Computed values

compound; symmetry; system; theory; result
(001) monoclinic tricobalt tetraselenide surface; No. 12; 10.7 Å slab; PBE; total magnetic moment per atom 0.21 Bohr magnetons per atom
monoclinic K3Rb2Cl5; No. 12; -; PBE0@PBE; computed VBM–CBM gap 7.24 eV